Calculated properties

Compound; Case; Theory; Remark; Total electron-impact ionization cross section at 50 eV [Å²]; Total electron-impact ionization cross section at 70 eV [Å²]; Total electron-impact ionization cross section at 100 eV [Å²]; Total electron-impact ionization cross section at 200 eV [Å²]; Total electron-impact ionization cross section at 500 eV [Å²]; Total electron-impact ionization cross section at 1000 eV [Å²]
gaseous HfBr(NMe2); name: bromo(dimethylamido)hafnium; binary-encounter-Bethe (BEB) theory on G0W0 levels//ωB97X-D3(BJ); "not checked against measurements; the spin-orbit correction may lower a closed shell slightly too much"; 18.4; 18.7; 17.6; 13.4; 7.67; 4.60